1. C (space group Fd-3m), interstitial C next to interstitial C, charge +1, spin 1/2, about C2h symmetry, nucleus: C with 4 C at 1.41 to 1.56 Å, 3.25 Å from the atom with the most spin, mean of 2 alike: DD-PBE0 on HSE06 geometries isotropic ¹³C hyperfine coupling constant 15.1 MHz, anisotropic ¹³C HFC A$_{aniso}$ (A∥ = A$_{iso}$ + 2A_aniso) 2.92 MHz, spin density integrated over the atom's Voronoi cell 0.018 electrons
2. bare W(110), reaction Mo(C6H6)2 → C12H11Mo* + H* (by C-H scission) at a full inhibitor layer of bis(dimethylamino)dimethylsilane (bound by SiMe2(NMe2)2 → SiC4H12N* + C2H6N*; 1.3 per nm²), less one molecule per cell,, 1.48 nm² cell: r2SCAN+rVV10 Bader partial charge on the reacting W atom in the transition-state structure 0.33 e, Bader partial charge on the reacting C atom in the transition-state structure -0.47 e, Bader partial charge on the reacting H atom in the transition-state structure -0.18 e
3. low-density amorphous structure of InGaZnO$_{4}$ at 5.53 grams per cubic centimetre, In atom (neighbours O at 2.10, 2.11, 2.12, 2.12 and 2.30 Å; nearest metal Zn at 2.93 Å), pristine, quenched model 7: r2SCAN ΔSCF (remark: not checked against measurements; a learned potential made the glass) ΔE$_{B}$(In 3d) with respect to the pristine-film In average 0.31 eV
4. amorphous Si$_{3}$N$_{4}$ surface with 4.3 NH$_{2}$ nm⁻² and 4.3 NH nm⁻², MoCl5 adsorbed on a full inhibitor layer of CF3COOH (bound by CF3COOH + NH2* → C2O2F3* + NH3; 3.4 per nm²), less one molecule per cell,, 1.16 nm² surface unit cell, gas-phase pressure of 10 Pa: transition-state theory on rev-vdW-DF2//r2SCAN+rVV10 (remark: not checked against measurements; one patch of a glass that a learned potential made; the slab has a lower form; with estimated vibrations) log10 of the fractional coverage of physisorbed or chemisorbed intact molecules in equilibrium with the gas at 400 °C, not counting reactions -7.5
5. In-Ga-O in the amorphous phase (In:Ga at. ratio 1:1), O atom (bonded to 2 In and 1 Ga; to 1 In and 2 Ga without the defect; 3.39 Å from the defect) at interstitial H (charge -1; as a hydroxyl; nearest metals Ga at 2.4 Å, Ga at 2.4 Å, Ga at 2.6 Å, In at 2.9 Å and In at 3.1 Å): HSE06 on r2SCAN geometries (remark: such values missed their lab check; a learned potential made the glass; it may ionize in a larger cell; metals trap two of the electrons, and in HSE06 such forms are almost never as stable as charge +1; includes a lasting rearrangement of the glass) NQCC C_Q for ¹⁷O 4.57 MHz
6. a-SiO$_{2}$ with an OH site density of 4.1 sites/nm², full inhibitor layer of methanesulfonic acid (bound by MeSO3H + OH* → CH3SO3* + H2O), 1.45 nm² supercell, coverage of 3.4 molecules/nm²: r2SCAN+rVV10 (remark: one patch of a glass that a learned potential made; the slab has a lower form) energy of the highest occupied electronic state of the slab with respect to the vacuum level -7.48 eV, LUMO energy of the slab relative to the vacuum level -1.67 eV
7. gaseous ReH2, name: rhenium dihydride: ωB97X-D3(BJ) (remark: a ground state's spin is unsure) net atomic charge of rhenium in the Hirshfeld scheme 0.33 e, partial charge per H atom (Hirshfeld) -0.17 e, Hirshfeld spin population ρ$_{spin}$(Re) 4.86, Hirshfeld ρ$_{s}$ per H atom 0.07
8. amorphous Al$_{2}$O$_{3}$ with a surface OH concentration of 7.2 × 10¹⁴ cm⁻², etch step *Al + *OH + HCl(g) → *Al-Cl + H2O(g) (HCl turning OH into H2O), A = 1.11 nm² per surface cell: HSE06-D3(BJ)//r2SCAN+rVV10 (remark: not checked against measurements; a higher saddle may lie on the way; one patch of a glass that a learned potential made; the saddle covers only a later part of the step; the saddle covers only part of the step; the surface is metastable, as it has a lower form) reverse activation energy from the adsorbed products 0.27 eV
9. diamond-cubic Ge (space group Fd-3m), C on Ge's site next to interstitial H, net spin 1 μB at charge 0 and 0 μB at charge -1, in a metastable form at charge -1: HISS (remark: from an extrapolated curve; such barriers missed their lab check, and real ones can be far lower) E$_{b}$,p (classical, CC diagram, q = -1 before capture) 0.24 eV
10. free-standing (001) slab of polar orthorhombic (Pca21) ZrO$_{2}$ with 12 cation layers, polar axis along c, 1×2 supercell, 1 O²⁻ transferred from the negative to the positive surface per 53 Å²: r2SCAN+rVV10 (remark: not checked against measurements; rough, as the bare film leaves this phase) formation energy per surface charge pair, referenced to the bare film (negative values are favorable) 0.579 eV
11. surface reaction H$_{2}$O* + Cl* ⟶ HCl* + OH* on the Mo(110) slab: harmonic transition-state theory on RPBE//rev-vdW-DF2 (remark: the saddle is mainly another motion than the bond's breaking) log₁₀(k$_{1}$/s⁻¹), forward step, per site with θ = 1 for each adsorbed reactant, T = 200 °C -0.9, log₁₀(k$_{1}$/s⁻¹), forward step, per site with θ = 1 for each adsorbed reactant, T = 300 °C 1.5, log₁₀(k$_{1}$/s⁻¹), forward step, per site with θ = 1 for each adsorbed reactant, T = 400 °C 3.1, common logarithm of the rate constant of the back reaction in s⁻¹ per site, at 300 °C and unit coverages 9.8
12. aluminium nitride (space group P6$_{3}$mc, #186), hexagonal wurtzite, shear plane (11$\bar{2}$0), shear direction [0001], cell otherwise free to deform: r2SCAN (remark: past the first instability in r2SCAN) relative volume change at 28% shear strain -1.7 %, relative volume change at 31.5% shear strain -2.9 %, relative volume change at 35% shear strain -11.5 %
13. wurtzite indium(III) nitride (space group P6$_{3}$mc, #186): PBEsol (remark: the host's gap nearly or wholly closes in this functional) N–In bond-stretching force constant (4 nearest In neighbours) 6.8 eV/Å²
14. gaseous PtI3, name: platinum triiodide: ωB97M-V//ωB97X-D3(BJ) (remark: not checked against measurements; includes a large, rough spin-orbit shift; probably a little low, as the bonds to iodine come out too short) anion VDE 4.04 eV
15. a-InGaZnO (In:Ga:Zn = 1:1:4), Zn atom (bonded to 4 O at 1.89 to 2.05 Å), pristine, quenched model 2: LAK on r2SCAN geometries (remark: such values missed their lab check; a learned potential made the glass) ⁶⁷Zn quadrupole coupling C_Q (eQV_zz/h) -22.3 MHz
16. reaction Cu(iPr-amd)* → Cu* + iPr-amd* on Cu(111), iPr-amd: N,N'-diisopropylacetamidinate: rev-vdW-DF2 (remark: this method missed its lab check) activation energy (E$_{a}$) relative to the adsorbed reactant state 0.39 eV, transition-state energy relative to the gas-phase reactant -2.55 eV
17. Mo_3 on unpassivated Si(100) p(2×2) (buckled-dimer reconstruction), unreacted adsorbed state: r2SCAN+rVV10 (remark: this method missed its lab check; an atom lies within the surface; may include a change of the surface itself; rests on an intact structure that is metastable against reacting with the surface; the flat form isn't level) energy of the heaped or upright form less the flat-lying form -0.07 eV
18. perovskite-type CaTiO$_{3}$ in which magnesium replaces 1 of the titanium atoms and lanthanum replaces 2 of the calcium atoms in 8 formula units, most stable configuration found, fully relaxed, P1 symmetry, pseudocubic a ≤ b ≤ c: PBEsol (remark: the same calculation in r2SCAN+rVV10 missed its lab check; the perovskite cell's tilts and polarity may come from its cation order; functionals disagree on how polar it is; the cell is polar, so this may be a frozen ferroelectric's response) soft-mode frequency (E ∥ a) 79 cm-1, b-axis soft-mode frequency 132 cm-1, wavenumber of the soft transverse optical phonon polarised along c 87 cm-1, fraction of the a-axis ionic permittivity due to the soft mode 0.50, ratio of the soft-mode dielectric strength to the ionic permittivity along b 0.25, fractional soft-mode contribution to ε$_{ion}$ along c 0.11
19. a-InGaZnO (In:Ga:Zn = 3:1:2), Zn atom (bonded to 4 O; 3.82 Å from the defect) at an O vacancy (charge +2; the missing O was bonded to 1 In, 2 Ga and 1 Zn; nearest metals Zn at 2.0 Å, In at 2.1 Å, Ga at 2.2 Å, Ga at 2.3 Å and In at 3.7 Å): HSE06 on r2SCAN geometries (remark: such values missed their lab check; a learned potential made the glass; includes a lasting rearrangement of the glass) ⁶⁷Zn quadrupole coupling C_Q (eQV_zz/h) 12.7 MHz
20. the reaction HF* → F* + H* on Ru(0001) precovered with 9.8 O per nm², 1.02 nm² cell: r2SCAN+rVV10//rev-vdW-DF2 (remark: the same calculation in rev-vdW-DF2 missed its lab check on clean surfaces' barriers; it binds differently on the clean surface) transition-state energy relative to that on the clean surface, both referenced to the gas phase 0.28 eV
21. I loss from SiBr$_{3}$I* to give SiBr$_{3}$* and I* on the Si-terminated (210) facet of TiSi (axis convention b < c < a): rev-vdW-DF2 (remark: not checked against measurements) surface reaction energy ΔE, each adsorbate in its own cell -1.96 eV
22. aqueous SiF$_{2}$O(SiH$_{2}$O) + HF ring-opening reaction (Si–O scission at SiF$_{2}$-O, cluster model of strained SiO$_{2}$), with 3 extra explicit water molecules and 1 M etchant, via an associative route other than the lowest route identified: DLPNO-CCSD(T)/CBS//B3LYP-D4 plus ωB97M-V/SMD solvation (remark: this method missed its lab check; rough, as a constrained structure stands in for a saddle) free energy of activation ΔG$_{act}$ (25 °C, max. rise from reactants or any prior minimum) 38.5 kJ mol⁻¹
23. Hf (space group P63/mmc), N trapped at a vacancy, N next to 5 Hf: PBEsol on rescaled r2SCAN geometries (remark: not checked against measurements; a site further from the vacancy may bind it more) binding energy E$_{b}$ between the vacancy and the N interstitial (zero-point vibrations omitted, positive if binding is favourable) -0.53 eV, vacancy trap binding energy for the nitrogen interstitial (attraction positive, r2SCAN ZPVE included) -0.52 eV
24. polar orthorhombic (Pca21) HfO$_{2}$ with 6.25% Si on the cation sites, the dopants filling adjacent cation planes in turn, normal to the b axis, mechanically free, Hf$_{30}$Si$_{2}$O$_{64}$ cell, homogeneous polarization reversal along the pathway through the tetragonal polymorph: LDA (remark: not checked against measurements) ferroelectric switching barrier 8.2 meV per formula unit, energy of the switched state relative to the initial state, with the dopant sites unchanged 0.6 meV per formula unit, half the switched polarization along c 46.3 μC/cm2